Calculated properties

When the (110) surface of MgPtPdGe (F-43m) (6.6 Å film) is calculated with DFT-PBEsol (remark: doubtful), the density of states within about 0.2 eV of the Fermi energy is 0.533 states/eV per atom.
When Zn2WO4 (C2/c) is calculated with DFT-PBEsol, the electron band mass is 0.68 m_0.
We ran DFT-PBEsol on a neutral zinc-on-gallium antisite (ZnGa) in hexagonal SrZn3Ga2 (P6/mmm) (relative to the pure elements, supercell of 36 atoms) and found that its formation enthalpy is -0.03 eV.
We ran r²SCAN+SOC on monoclinic Ag4Au4Al (Cm) and found that its cell volume per atom is 17.0 A^3/atom.
When Cu3Au-type Pt3In is calculated with WC, the density of states within about 0.4 eV of the Fermi energy is 0.708 states/eV per atom.
When a (110)-oriented film of WIr3Co2 (~8 Å thick, indexed on the ordered crystal's axes, outermost Co replaced by Ru) is calculated with DFT-PBEsol, the electron work function is 4.80 eV.
We ran DFT (LDA) on a sheet of AgC4N3 (Ima2) (1 layer) and found that its CBM depth below vacuum is 2.81 eV.
We ran DFT (r2SCAN) on monoclinic In2Hf2O7 (C2/m) and found that its cell volume per atom is 15.0 A^3/atom.
We ran MS-B86bl on a neutral missing tantalum atom (VTa) (site 3 of 4) in trigonal TiTa4NbC6 (P3m1) (48-atom supercell) and found that its density of states within about 0.4 eV of the Fermi energy is 0.295 states/eV per atom.
When a (11-20) slab of rhombohedral ordered ScTe0.5Se0.5 (R-3m) (d_slab = 13.8 Å) is calculated with GAM, the density of states within about 0.2 eV of the Fermi energy is 0.679 states/eV per atom.
We ran hybrid DFT (HSE06) on a (001) slab of orthorhombic MoNiB2 (Pnma) (d_slab = 8.9 Å) (remark: doubtful: it includes the strain energy of another functional's geometry) and found that its surface energy is 2.22 J/m2.
When trigonal Nb6InS8 (P3) is calculated with DFT (LDA), the density of states within about 0.4 eV of the Fermi energy is 0.362 states/eV per atom.
When cubic Ti2Co6B (Fm-3m) is calculated with DFT (r2SCAN) (remark: doubtful), the a-axis length is 7.290 angstrom.
When a (311) slab of cubic Ni3In (Pm-3m) (d_slab = 5.6 Å) is calculated with DFT-PBEsol, the electron work function is 4.45 eV.
When a bromine-for-tellurium substitution (BrTe) (site 1 of 6) in a sheet of Sc2BiSbTe6 (substituted fraction x = 1/12) is calculated with LAK (remark: doubtful), the net spin magnetization integrated over the cell is 0.333 Bohr magnetons and the maximum atom-resolved spin moment is 0.078 Bohr magnetons.
We ran r²SCAN+SOC on the (001) surface of Sr2P (Fd-3m) (12.5 Å film) (remark: doubtful: it includes the strain energy of another functional's geometry) and found that its surface energy is 0.45 J/m2.
We ran WC on a tungsten-for-titanium substitution (WTi) in tausonite (STO) (substituted fraction x = 1/8) (remark: doubtful: the moment doesn't fit the electron count, so bands are partly filled on this k-mesh) and found that its net spin magnetization integrated over the cell is 0.727 Bohr magnetons and its maximum atom-resolved spin moment is 0.122 Bohr magnetons.
We ran DFT (r2SCAN) on Mn2Pt6Ni (Fmmm) (remark: not the ground state) and found that its density of states within about 0.4 eV of the Fermi energy is 0.743 states/eV per atom, its spin polarization near E_F is 13.51 % and its maximum atom-resolved spin moment is 3.994 Bohr magnetons.
We ran DFT-PBEsol on the (11-20) surface of PtAgCu5Al (R3m) (6.2 Å film) and found that its calculated bandgap energy is 0.00 eV.
When a (10-10) slab of hexagonal ordered Sn0.5Ge0.5 (P63mc) (H-capped slab of thickness 7.5 Å) is calculated with HSE12s, the calculated smallest direct gap is 1.337 eV.
We ran DFT (r2SCAN) on a neutral missing cadmium atom (VCd) (6-fold site) in monoclinic CdZnSiO4 (Cm) (relative to the pure elements, supercell of 28 atoms) (remark: doubtful: a reported test of magnetic order or of stability may not show what is said of it) and found that its formation enthalpy is 4.05 eV.
We ran DFT-PBEsol on orthorhombic La4NiPdN4 (Cmmm) and found that its transverse elastic wave velocity in the polycrystal is 2.704 km s⁻¹ and its Debye temperature from elastic constants is 350.3 K.
We ran hybrid DFT (HSE06) on tetragonal Mg2ZrRh (P4mm) (remark: doubtful: it includes the strain energy of another functional's geometry) and found that its E_form is -0.46 eV/atom.
We ran MACE-MPA-0+D3(BJ) (machine-learned potential) on rhombohedral Mg25Sn2Te27 (R3m) (two solute atoms far from each other) and found that its pair binding energy (negative = bound) is -0.215 eV.
We ran DSH on a neutral missing sulfur atom (VS) (next to 3 Bi and 3 Pb) in trigonal Pb2Bi2S3Po2 (P-3m1) (36-atom supercell) (remark: doubtful) and found that its calculated widest band gap in the vicinity of the Fermi level is 0.254 eV.
When As substituting for S (next to 2 Ac, 1 La and 3 Rb) in Rb2AcLaS4 (P2/m) (1 in 16) is calculated with DFT-PBEsol, the substitutional energy is 3.38 eV.
When a (11-20) slab of rhombohedral BaPtAl2 (R3m) (d_slab = 4.4 Å) is calculated with DFT-PBEsol, the electron work function is 3.28 eV.
When Pd3PtGe2 (C2/c) is calculated with SevenNet-0 (machine-learned potential) (remark: without LO-TO splitting), the highest optical phonon frequency at Γ is 236 cm^-1.
When rhombohedral RbKSrCr2O8 (R3m) is calculated with SOGGA, the cell volume per atom is 15.2 A^3/atom.
When a (110) slab of monoclinic Ti8C3N2 (C2/m) (d_slab = 10.2 Å) is calculated with hybrid DFT (HSE06) (remark: doubtful: it includes the strain energy of another functional's geometry), the surface energy is 2.58 J/m2.
We ran hybrid DFT (HSE06) on a lead-for-hafnium substitution (PbHf) in rhombohedral HfTa2NbC4 (R3m) (substituted fraction x = 1/4) and found that its density of states within about 0.4 eV of the Fermi energy is 0.263 states/eV per atom.
When CuZn2P2O8 (P-1) is calculated with PBEsol+SOC, the maximum atom-resolved spin moment is 0.607 Bohr magnetons and the largest absolute orbital contribution to an atom's magnetic moment is 0.096 Bohr magnetons.